CuAgCdSnSe2Te2 (P1); PET-MAD-S 1.6 (machine-learned potential); E_f -0.35 eV/atom
monoclinic Co₃Ni₂Cu₂ (C2/m); DFT-HSE06; calculated bandgap energy 0.00 eV